Computed values

Calculations on the reaction O-[C4H12NSi]* + AlMe2(OiPr) → O-AlMe(OiPr)* + [C4H12NSi]Me (AlMe2(OiPr) = isopropoxodimethylaluminium) at a full inhibitor layer of bis(dimethylamino)dimethylsilane (bound by SiMe2(NMe2)2 + H* → SiC4H12N* + C2H7N; 2.1 per nm²), less one molecule per cell, on amorphous SiO$_{2}$ with 4.1 OH per 100 Å² of surface (1.45 nm² cell, gas at 10 Pa) with transition-state theory on optB88-vdW//r2SCAN+rVV10 (remark: not checked against measurements; one patch of a glass that a learned potential made; the reference layer relaxed to a lower form; the slab has a lower form; with estimated vibrations) yield a decadic logarithm of the rate coefficient in s⁻¹ for reaction out of the adsorbed state at 250 °C of -9.5. With transition-state theory on HSE06-D3(BJ)//r2SCAN+rVV10, we obtain for the reaction O-H* + SiH3Cl → O-SiH2Cl* + H2 on amorphous Al2O3 with 7.2 OH per nm² (1.11 nm² cell, gas at 10 Pa) (remark: r2SCAN+rVV10 missed its lab check on sticking probabilities; a higher saddle may lie on the way; includes a surface proton's move; one patch of a glass that a learned potential made; other bonds change too; the slab has a lower form; with estimated vibrations) a decadic logarithm of the rate coefficient in s⁻¹ for reaction out of the adsorbed state at 250 °C of 1.5. Calculations on the reaction O-H* + HfCp(OMe)3 → O-Hf(OMe)3* + CpH (HfCp(OMe)3 = (cyclopentadienyl)trimethoxohafnium) at a full inhibitor layer of bis(dimethylamino)dimethylsilane (bound by SiMe2(NMe2)2 + H* → SiC4H12N* + C2H7N; 1.7 per nm²) on amorphous HfO$_{2}$ with 6.7 OH per 100 Å² of surface (1.19 nm² cell, gas at 10 Pa) with transition-state theory on optB88-vdW//r2SCAN+rVV10 (remark: not checked against measurements; one patch of a glass that a learned potential made; with estimated vibrations) yield a decadic logarithm of the rate coefficient in s⁻¹ for reaction out of the adsorbed state at 250 °C of -3.2. With transition-state theory on ωB97M-V//r2SCAN+rVV10, we obtain for the reaction Si-H* + SiMe3(NMe2) → Si-NMe2* + SiHMe3 (SiMe3(NMe2) = (dimethylamino)trimethylsilane) on Si(100)-2×1 fully covered by H–Si–Si–NH$_{2}$ dimers with the same orientation along the row (1.18 nm² cell, gas at 10 Pa) (remark: r2SCAN+rVV10 missed its lab check on sticking probabilities; a higher saddle may lie on the way; an unconfirmed saddle; from a constrained structure, not a true saddle; with estimated vibrations) a decadic logarithm of the rate coefficient in s⁻¹ for reaction out of the adsorbed state at 250 °C of -5.0.